Computed values

formula, symmetry, system, functional, result
Ni5Al3, Cmmm, +2% equibiaxial strain in (100), PBEsol+DMFT, largest long-lived d-shell local moment in the paramagnetic state 0.074 Bohr magnetons; largest equal-time local magnetic moment of any d shell 1.002 Bohr magnetons; m*/m_band 1.311
CrGa2, P6/mmm, -, PBEsol+DMFT, largest long-lived d-shell local moment in the paramagnetic state 3.615 Bohr magnetons; largest equal-time local magnetic moment of any d shell 3.844 Bohr magnetons